Calculations on the Ge<sub>Al</sub>–Mg<sub>Al</sub> center in 2H-aluminium nitride (charge -1, spin 1/2, about C1 symmetry, nucleus: Al with 4 N at 1.84 to 1.90 Å, 3.22 Å from the atom with the most spin) with DD-PBE0 on HSE06 geometries (remark: this charge is never the stable one; the isotropic part lacks core polarization) yield a ²⁷Al Fermi contact coupling A<sub>iso</sub> of 22.3 MHz and an axial part b of the aluminum-27 hyperfine interaction (A∥ = A<sub>iso</sub> + 2b) of 2.13 MHz.